phenacite-type trigermanium tetranitride (ε_biax = +2% in the (0001) plane) was studied in PBEsol (remark: doubtful), where its harmonic mean of the directional hole effective masses equals 2.748 m₀. Tl6NbAsSe8 (P-43m) (ε_biax = -2% in the (001) plane) was studied in PBE, where its harmonic mean of the directional hole effective masses equals 0.901 m₀, its strain energy per atom equals 3.312 meV per atom and its mean in-plane stress (negative in compression) equals -0.804 GPa. yttrium zirconate (Fd-3m) (ε_biax = -2.4% in the (001) plane) was studied in r2SCAN (remark: doubtful), where its harmonic mean of the directional hole effective masses equals 0.845 m₀. Within r2SCAN, InAl5P2As4 (Pmm2) is found to have a harmonic mean of the directional hole effective masses of 0.288 m₀. Within PBEsol, Mg2ZnCdO4 (P-4m2) (uniaxial strain ε = +1% along [110]) (remark: doubtful) is found to have a harmonic mean of the directional hole effective masses of 0.691 m₀. Within PBEsol, LaY2LuO6 (Pm) (+4.5% [001]/[010] shear strain) is found to have a harmonic mean of the directional hole effective masses of 1.074 m₀, a strain energy per atom of 4.487 meV per atom and a σ_shear of 2.324 GPa. Within SCAN, Mg3S2Se (Cm) (remark: doubtful) is found to have a harmonic mean of the directional hole effective masses of 0.838 m₀. Cu2PbO2 (C2/c) was studied in SCAN (remark: doubtful), where its harmonic mean of the directional hole effective masses equals 1.662 m₀. Within r2SCAN+D3(BJ), ZrSSe (C2/m) (on the lattice of SnSSe) is found to have a harmonic mean of the directional hole effective masses of 0.376 m₀. Within PBE, PbZrO3 (Amm2) is found to have a harmonic mean of the directional hole effective masses of 0.620 m₀. ZnBi2SnO6 (R3) was studied in PBEsol, where its harmonic mean of the directional hole effective masses equals 2.101 m₀. Within LDA, Pb2SnTiO6 (R3m) (uniaxial strain ε = +0.8% along [0001]) is found to have a harmonic mean of the directional hole effective masses of 0.902 m₀. Within revPBE+D3(BJ), MgPbO2 (P4mm) (remark: doubtful) is found to have a harmonic mean of the directional hole effective masses of 1.024 m₀. Within GLLB-SC, orthorhombic barium titanium oxide (remark: doubtful) is found to have a harmonic mean of the directional hole effective masses of 1.647 m₀. Within rev-vdW-DF2, ordered WS1.75Se0.25 (P3m1) (uniaxial strain ε = -1% along [11-20]) is found to have a harmonic mean of the directional hole effective masses of 0.932 m₀, a strain energy per atom of 1.371 meV per atom and an applied uniaxial stress (σ > 0 for tension) of -2.329 GPa. Within PBEsol, BaPO2I (Cmcm) is found to have a harmonic mean of the directional hole effective masses of 2.991 m₀.